- amorphous InGaZnO4, Ga atom (with a share of the trapped electrons; neighbours O at 1.89 and 1.95 Å; H at 1.62 Å; nearest metal In at 2.61 Å; 1.59 Å from the defect) at an O vacancy holding one H (charge -1; as H on metal; the missing O was bonded to 1 In, 1 Ga and 1 Zn; nearest metals In at 1.5 Å, Ga at 1.6 Å, Ga at 2.6 Å, Ga at 3.5 Å and Ga at 3.6 Å): HSE06 on r2SCAN geometries (remark: such values missed their lab check; a learned potential made the glass; the structure isn't a minimum in HSE06; metals trap two of the electrons, and in HSE06 such forms are almost never as stable as charge +1) quadrupole interaction constant C_Q of the ⁷¹Ga nucleus -23.8 MHz, EFG asymmetry parameter η 0.81